Calculated properties

[LDA] Hf3 N1 Zr6 in Cmc2_1 (remark: doubtful: it includes the strain energy of another functional's geometry): formation energy = -0.43 eV per atom
[HSE06] Cs2 F12 Ge1 K2 Sn1 in C2: formation energy = -2.86 eV per atom
[vdW-DF3-opt2] Be1 Cu4 Ge2 Se6 Te2 Zn1 in Pm (remark: doubtful: it includes the strain energy of another functional's geometry): formation energy = -0.25 eV per atom
[LDA] Al3 La1 Sc2 in P4/mmm (remark: doubtful: it includes the strain energy of another functional's geometry): formation energy = -0.41 eV per atom
[GGA-PBEsol] Mo1 Si2 Ta3 in Fmm2: formation energy = -0.53 eV per atom
[PET-OMat-S (machine-learned potential)] Co1 Fe7 Sn1 Ta3 in R3m: formation energy = -0.15 eV per atom
[LDA] YAgS2 in P-421m: formation energy = -1.54 eV per atom
[rev-vdW-DF2] digallium pentatelluride in C2/m: formation energy = -0.21 eV per atom
[GGA-PBEsol] TaW2Mo in Imm2: formation energy = -0.10 eV per atom
[HSE06] Ag1 K1 Se1 in P4/nmm: formation energy = -0.78 eV per atom
[MACE-MPA-0 (machine-learned potential)] V5Mo3 in P4/mmm: formation energy = -0.10 eV per atom
[PET-OMat-S (machine-learned potential)] Cr1 Mo2 W1 in P4mm: formation energy = 0.05 eV per atom
[r²SCAN] As1 Bi3 Se3 in P2_1/m: formation energy = -0.27 eV per atom
[LDA] In5Ga3Se8 in Pm (remark: doubtful: it includes the strain energy of another functional's geometry): formation energy = -0.48 eV per atom
[vdW-DF2] Ag6 Al1 Au2 in Immm: formation energy = -0.06 eV per atom
[PET-OMAD-S (machine-learned potential)] Ag3PTe4 in Pmn21: formation energy = 0.08 eV per atom